Computed values

| Crystal | System | Theory | Mean Born effective charge of N (perpendicular to c) [e] | Mean Born effective charge of N (along c) [e] | Mean Born effective charge of O (perpendicular to c) [e] | Mean Born effective charge of O (along c) [e] |
|---|---|---|---|---|---|---|
| Ca,O-codoped wurtzite Al$_{0.75}$Sc$_{0.25}$N with 2.08% of the cation sites occupied by Ca and 2.08% of the anion sites by O | unstressed, disorder represented by a single Al$_{35}$Sc$_{12}$CaN$_{47}$O quasirandom cell | r²SCAN+rVV10 | -2.71 | -2.85 | -2.23 | -2.62 |